Simulation summary

| Formula | Space group | Case | Functional | Result |
|---|---|---|---|---|
| SnAt2 | - | sheet, two layers, turned 180°, At over Sn | LDA | ionization potential 5.47 eV |
| SnBiTe3 | P21/m | - | r2SCAN+rVV10 | density of states within about 0.4 eV of the Fermi level 0.423 states/eV per atom |
| Hf$_{2}$Ti$_{2}$Te$_{3}$Se$_{3}$ | P$\bar{1}$ | superlattice with 2/2 periodicity | TASK | density of states within about 0.4 eV of the Fermi level 0.428 states/eV per atom; spin polarisation near the Fermi level 31.31 %; largest spin moment on one atom 1.005 μB |
| Ga$_{4}$P$_{2}$AsSb | I$\bar{4}$ | - | r2SCAN | hole mass (harmonic mean over directions) 0.201 m_e |